Computed values

Q: What does ωB97M-V//r2SCAN+rVV10 give for CO/a-Si<sub>3</sub>N<sub>4</sub> (4.3 F nm⁻², 4.3 NH nm⁻²) (coverage 0.86 per nm², reacted: its C on 1 N and 1 Si, inserted into a surface bond, and in the surface 1 Si-N bond opened) (remark: not checked against measurements; one small patch, and a learned potential made the glass; the surface is metastable, as it has a lower form; other products may be lower)?
A: The reactive adsorption energy relative to the gas-phase molecule (negative = exothermic) is -0.13 eV.

Q: What does HSE give for Al on Ti's site next to interstitial H in tetragonal SrTiO3 (I4/mcm) (charge +1, spin 1/2, about C1 symmetry, nucleus: O with 2 Ti at 1.93 to 2.00 Å and 2 Sr at 2.65 to 2.66 Å, 2.8 Å from the atom with the most spin) (remark: some of the distortion may be the host's own)?
A: The isotropic ¹⁷O hyperfine constant A<sub>iso</sub> is -7.05 MHz, the anisotropic part b of the ¹⁷O hyperfine interaction (A∥ = a<sub>iso</sub> + 2b) is -5.99 MHz, the eQV_zz/h at the ¹⁷O nucleus is -1.35 MHz, the EFG asymmetry parameter η is 0.61, the spin density integrated over the atom's Voronoi cell is 0.034 electrons and the local s-channel spin population (PAW-sphere projection) is 0.001 electrons.

Q: What does RPBE give for diffusion of the pair of substitutional Mn and a vacancy on Si sites along the (131) twin boundary in C54 TiSi2 (with a the shortest axis and c the longest) (remark: not checked against measurements)?
A: The ΔE<sub>m</sub> ([10-1]) is 1.29 eV, the migration activation energy in-plane, at right angles to [10-1] is 1.81 eV, the lowest-direction migration energy relative to bulk is 0.55 eV and the migration barrier in the easiest direction minus the bulk's, plus the segregation energy is -1.07 eV.

Task: estimate the harmonic transition-state theory on rev-vdW-DF2 result for the elementary step (CH3)2NNH2* → CH3N(CH2)NH2* + H* on C6H6-covered Mo(110) with 1.7 preadsorbed C6H6 per nm² (surface cell area 1.75 nm²) (remark: this method missed its lab check on clean surfaces' barriers; may be too fast, as any rise to the separated fragments isn't counted).
Answer: log10(k<sub>f</sub>/s⁻¹) at 200 °C 10.2, log10(k<sub>f</sub>/s⁻¹) at 300 °C 10.6 and log10(k<sub>f</sub>/s⁻¹) at 400 °C 10.9

Q: What does r2SCAN+rVV10 give for the band of the C-C stretch of CH bonded to two C and Ru (mixed with the bend of CH bonded to two C and Ru; the highest in wavenumber of 4 such; 2 modes per cell) at the reacting site after the step RuCp2 → Ru(C5H5)* + C5H5* on Ru(0001), with a quarter layer of O in hcp hollows (2×2) (1.0 nm² cell) (remark: such values missed their lab check in r2SCAN+rVV10; the product may have lower forms)?
A: The harmonic vibrational frequency of the band's lowest mode is 1362 cm-1 and the highest harmonic normal-mode frequency within the band is 1379 cm-1.

Q: What does r²SCAN give for an O atom (bonded to 1 In and 3 Zn; 2.82 Å from the defect) at interstitial H (charge -1; as H on metal; nearest metals Zn at 1.6 Å, Zn at 1.9 Å, In at 2.0 Å, Zn at 2.2 Å and In at 3.4 Å) in amorphous In-Ga-Zn-O (In:Ga:Zn = 5:1:6) (remark: not checked against measurements; a learned potential made the glass; usually not the lowest form at this charge; without the cell's charged background, about 0.2 eV higher per unit of positive charge; with the core hole its sign may differ)?
A: The initial-state contribution to the O 1s binding energy shift from the average over O atoms in the defect-free film is -0.24 eV and the initial-state O 1s core-level binding energy shift relative to the same atom in the defect-free structure is -0.09 eV.

Task: estimate the r2SCAN molecular dynamics result for one impact of a neutral 25 eV Ar atom on SiO<sub>2</sub> α-cristobalite (101) surface with 4.9 Si–H/nm² (target at 0 K, bombarded at normal incidence, line of incidence 0.66 Å from H (0.8 Å above the surface) and 1.16 Å from Si (0.5 Å deep), depth zero at the highest host atom, negative on the vacuum side) (remark: the total energy wasn't well conserved; one trajectory, not a mean).
Answer: slab kinetic energy at 41.8 fs 5.16 eV, slab kinetic energy at 42.9 fs 5.25 eV, slab kinetic energy at 94.3 fs 6.83 eV, slab kinetic energy at 115.3 fs 5.36 eV, slab kinetic energy at 136.3 fs 7.12 eV and slab kinetic energy at 178.3 fs 6.13 eV

Task: estimate the r2SCAN on HSE06 geometries result for the Y<sub>Hf</sub>-Al<sub>Hf</sub> complex in m-hafnium oxide (charge -1, spin 1/2, about C1 symmetry, nucleus: Hf with 7 O at 2.02 to 2.31 Å, 2.14 Å from the atom with the most spin) (remark: this charge is never the stable one; the isotropic part lacks core polarization).
Answer: A<sub>iso</sub>(¹⁷⁷Hf) -20.4 MHz and ¹⁷⁷Hf anisotropic hyperfine parameter b (A∥ = a + 2b) 0.88 MHz

Task: estimate the PBEsol on HSE06 geometries result for the V<sub>O</sub>-Si<sub>Hf</sub> complex in ordered Hf<sub>0.5</sub>Zr<sub>0.5</sub>O<sub>2</sub> (Pc, #7) (polar orthorhombic phase, Hf and Zr in alternate (001) planes, charge -1, spin 1/2, on the O site with 2 Hf and 1 Zr at a mean 2.11 Å, about C1 symmetry, nucleus: O with 2 Zr at 2.07 to 2.12 Å and 1 Hf at 2.13 Å, 2.77 Å from the atom with the most spin).
Answer: isotropic ¹⁷O hyperfine constant A<sub>iso</sub> -24.6 MHz, anisotropic part b of the ¹⁷O hyperfine interaction (A∥ = a<sub>iso</sub> + 2b) -2.90 MHz and spin density integrated over the atom's Voronoi cell 0.031 electrons

Task: estimate the HSE06 on r2SCAN geometries result for brittle cleavage parallel to the (0001) crystallographic plane of silicon carbide (P6<sub>3</sub>mc, #186) (wurtzite, asymmetric cut between planes 1.90 Å apart, Si outermost on one half, C on the other) (remark: not checked against measurements; may depend on the slab's thickness).
Answer: relaxed work of separation W<sub>sep</sub> in the 1×1 surface cell (both surfaces combined) 7.33 J/m2

Task: estimate the r²SCAN result for Zn2SnO4 (P4122) with Ge on 6.25% of the Sn sites (7.7×10²⁰ cm⁻³) (periodic array of neutral dopants, at the undoped r2SCAN lattice, no spin-orbit coupling) (remark: not checked against measurements).
Answer: rms electron–defect scattering matrix element of the dopant multiplied by supercell volume Ω, for q = 0.63 Å⁻¹ at 1.11 eV from the conduction band edge 11 eV Å³

Q: What does r2SCAN-D4//ωB97X-D3(BJ) give for the gas-phase reaction Mo(MeCp)(CO)(NO) + Si(CH3)(OSiH3)3 → Mo(Si(OSiH3)3)(MeCp)(CH3)(CO)(NO) (second reactant: a molecular model of a methyl; surface modeled: a low-k organosilicate) (remark: not checked against measurements; the path may end in a higher isomer of the product)?
A: The Δ<sub>r</sub>H(298 K) is -71.7 kJ mol⁻¹.

Q: What does r2SCAN-D4//ωB97X-D3(BJ) give for the gas-phase ion-pair formation e⁻ + CrO2(OEt)2 → CrO2(OEt)⁻ + OEt⁺ (rearranged) + e⁻ (remark: not checked against measurements; the double hybrid and the other functionals disagree)?
A: The thermochemical threshold at 0 K is 7.61 eV.

Task: estimate the DFT-LDA result for Si,Ce co-doped antipolar orthorhombic Pbca HfO<sub>2</sub> with 6.25% Si and 6.25% Ce on the cation sites (stress-free, Hf<sub>28</sub>Si<sub>2</sub>Ce<sub>2</sub>O<sub>64</sub> SQS supercell, one configuration) (remark: not checked against measurements).
Answer: total energy relative to the ferroelectric orthorhombic phase (Pca21) 9.4 meV per formula unit

Task: estimate the r²SCAN result for Ni substituting for Si at the Σ5 (310)[001] symmetric tilt grain boundary in fluorite CoSi2 (1.12 solute atoms per nm²) (remark: a lower structure may exist).
Answer: shortest Ni–Si interatomic distance 2.27 angstrom, shortest Ni–Co interatomic distance 2.41 angstrom, Bader charge on the nickel solute -0.62 e and Δδ<sub>n</sub> (normal expansion, relative to clean GB) -0.01 angstrom

Task: estimate the r²SCAN result for a free-standing (001) nanofilm (thickness 2.95 nm) of niobium arsenide (I4<sub>1</sub>md, #109) (non-symmetric slab, 20 layers of atoms, niobium-terminated upper face decorated with ordered oxygen adatoms (8.3 nm⁻²), at 300 K, current parallel to the less resistive <100> axis in the film plane) (remark: not checked against measurements; for the clean film: magnetic here, unlike the bulk, perhaps spuriously).
Answer: ballistic conductance ratio G/G<sub>clean</sub> (same crystallographic direction) 0.995